Simulation summary

According to r2SCAN+rVV10, the reaction Ge-O + H2 → Ge-H + H-O of one molecule with one Ge-O bond in amorphous GeO2 (at one 1.77 Å bond picked for a low transition state and for a low product, with the attacked Ge bonded to 4 O, and the leaving O to 2 Ge at an angle of 114° to the bond, in the product) (remark: a learned potential made the glass; reducing the cations instead may be far more favourable) has a distance from the attacked Ge to the leaving O of 2.96 Å, a distance from the attacked Ge to the molecule's attacking H of 1.50 Å, a distance from the molecule's attacking H to the transferred H of 3.32 Å and a distance from the leaving O to the transferred H of 0.98 Å.

At the r2SCAN+rVV10//rev-vdW-DF2 level, dissociation of adsorbed SiFI into SiF* and I* on Si-terminated NiSi2(111) (remark: the same calculation in rev-vdW-DF2 missed its lab check; no saddle, as the path falls straight to the products; the top lies below the separated reactants or products) shows an energy of the proposed path's top above the adsorbed reactant of -0.08 eV.

At the r2SCAN molecular dynamics level, one impact of a neutral 50 eV Ar atom on clean (-111) surface of monoclinic HfO2 (incident along the normal, aimed at a point 0.1 Å from the highest Hf atom, on a line that passes 1.69 Å from O at the top and 0.10 Å from Hf 0.9 Å below the top, slab at 0 K) (remark: the pseudopotentials make the closest collision's repulsion too high; one trajectory, not a mean) shows a greatest depth of the Ar (below the host's highest atom, negative above it) of -0.40 Å, a closest approach of the projectile to any Hf atom of 1.37 Å, a closest approach of the projectile to any O atom of 1.92 Å, a greatest recoil energy of any of the slab's O atoms of 4.61 eV and a greatest recoil energy of any of the slab's Hf atoms of 24.76 eV.

At the HSE06-D3(BJ)//r2SCAN+rVV10 level, the reaction Cl* + H* → HCl(g) (recombinative desorption; both atoms leave one Si atom) with both atoms from the first of two neighbouring top atoms that aren't dimerised (SiH-Cl and SiH-H) on otherwise H-covered Si(001) with a (2×1) reconstruction (2.36 nm² surface cell) (remark: r2SCAN+rVV10 missed its lab check on barriers) shows an activation barrier of 2.69 eV and a reverse barrier (from the adsorbed products) of 0.55 eV.